[r²SCAN] AsS2, neutral arsenic-on-sulfur antisite defect (next to 1 S) in a sheet, S-rich limit, 30-atom supercell (remark: doubtful: it includes the strain energy of another functional's geometry): E_f = 1.23 eV
[HSE06] SrCoRuGe2 in I-4m2, neutral Ru interstitial, 25-atom cell, from the pure elements (remark: doubtful: it includes the strain energy of another functional's geometry): E_f = 1.88 eV
[PBEsol] MgLa3O in #221, neutral vacant magnesium site, 40-atom supercell, referenced to the pure elements (remark: doubtful): E_f = 1.97 eV
[PBEsol] Ta3Cu2 in #139, neutral vacant copper site, Cu-rich limit, 25-atom supercell: E_f = 1.66 eV
[PBEsol] cesium tetrabromogallate in #62, neutral vacant bromine site (site 1 of 3), 24-atom supercell, referenced to the pure elements: E_f = 2.61 eV
[r2SCAN+SOC] Ti5Ga2N3 in #166, neutral vacant titanium site (site 2 of 3), 40-atom supercell, referenced to the pure elements (remark: doubtful: it includes the strain energy of another functional's geometry): E_f = 3.33 eV
[SevenNet-0 (machine-learned potential)] V12RuGe3 in #47, neutral vanadium-on-germanium antisite defect (site 1 of 2), 32-atom supercell, referenced to the pure elements: E_f = 1.44 eV
[MACE-MPA-0 (machine-learned potential)] AgBi3O4Br2 in #38, neutral vacant bromine site (20-fold site), 30-atom supercell, referenced to the pure elements: E_f = 1.72 eV
[HSE06] In3GaAl4N8 in #6, neutral vacant nitrogen site (site 1 of 8), 32-atom supercell, referenced to the pure elements (remark: doubtful: it includes the strain energy of another functional's geometry): E_f = 4.75 eV
[r2SCAN+D3(BJ)] ZrPd6Zn in #123, neutral vacant palladium site (site 2 of 2), 32-atom supercell, referenced to the pure elements: E_f = 1.88 eV
[PBEsol] W2Mo5 in I4/mmm, neutral W vacancy, 35-atom cell, Mo-rich: E_f = 3.09 eV
[r²SCAN] Ga7P4As3 in #8, neutral arsenic-on-gallium antisite defect (site 7 of 7), 42-atom supercell, referenced to the pure elements: E_f = 2.71 eV
[BEEF-vdW] Hf2ZrRh in #123, neutral native zirconium interstitial, 32-atom supercell, referenced to the pure elements (remark: doubtful: it includes the strain energy of another functional's geometry): E_f = 4.35 eV
[r2SCAN+rVV10] Mo2Se3Te in R3m, neutral Se vacancy (site 3 of 3), 24-atom cell, from the pure elements: E_f = 3.45 eV
[r2SCAN+D3(BJ)] SrCaPt8B2 in #162, neutral vacant platinum site (6-fold site), 36-atom supercell, referenced to the pure elements: E_f = 0.84 eV
[r²SCAN] tetragonal dimagnesium cobalt pentahydride, neutral vacant hydrogen site (site 2 of 2), 32-atom supercell, referenced to the pure elements: E_f = 1.15 eV
[TM] Cs2AgIrCl6 in Fm-3m, neutral Cu interstitial, 30-atom cell, from the pure elements (remark: doubtful: it includes the strain energy of another functional's geometry): E_f = 2.33 eV
[r2SCAN+rVV10] Ta3Cr8Ga in #156, neutral vacant chromium site (site 1 of 4), 36-atom supercell, referenced to the pure elements: E_f = 3.02 eV
[LDA] AlB2-type molybdenum diboride, neutral carbon at an interstitial site, Mo-rich limit, 24-atom supercell (remark: doubtful: it includes the strain energy of another functional's geometry): E_f = 4.15 eV
[WC] Fe3Pt4PdNi4 in #6, neutral vacant nickel site (next to 4 Fe, 4 Ni, 2 Pd and 2 Pt), 24-atom supercell, referenced to the pure elements (remark: doubtful: it includes the strain energy of another functional's geometry): E_f = 1.86 eV
[HSE06] Rb2Co2NiS4 in #69, neutral vacant cobalt site, 36-atom supercell, referenced to the pure elements (remark: doubtful: it includes the strain energy of another functional's geometry): E_f = 2.24 eV
[PBEsol] YIrPtSi2 in #129, neutral vacant silicon site (4-fold site), 40-atom supercell, referenced to the pure elements: E_f = 1.61 eV
[PET-OMat-S (machine-learned potential)] Pt2B in #70, neutral vacant platinum site, B-rich limit, 24-atom supercell: E_f = 1.21 eV
[LDA] AgRhF4 in #15, neutral vacant silver site, 24-atom supercell, referenced to the pure elements (remark: doubtful: it includes the strain energy of another functional's geometry): E_f = 0.39 eV